crystal & symmetry & system & functional & result \\
\hline
monoclinic ZnPS$_{3}$ & C2/m, No. 12 & - & PET-OMat-S+D3(BJ) (machine-learned potential) & volume per atom 19.5 Å3/atom \\
beta-Si3N4 & P63/m & (0001) surface, 4.4 Å film & PBEsol+D3 & IP 5.85 eV \\